Calculated properties

Within r2SCAN ΔSCF on r2SCAN+rVV10 geometries, a C atom (bonded to 3 H and Si; one of 3 alike) of intact adsorbed SiMe3Cl on bare cubic TaN(100), distorted (coverage 0.65 per nm²) (remark: not checked against measurements; the thin slab distorts; the surface is metastable, as it has a lower form; the slab is probably too thin, so it may be 0.4 eV off; at best metastable, as a reacted form is lower) is found to have an initial-state part of the C 1s shift (relative to C bonded to 3 H and Si in gaseous SiMe3Cl, after adding the adsorbate-free surface's work function) of 0.93 eV. H2S adsorbed on bare tetragonal SrTiO3(001), TiO2-ended (coverage 0.83 per nm², intact) was studied in RPBE-D3//r2SCAN+rVV10 (remark: not checked against measurements; the real surface's reconstruction is left out), where its adsorption energy, negative when adsorption is favourable equals -0.57 eV.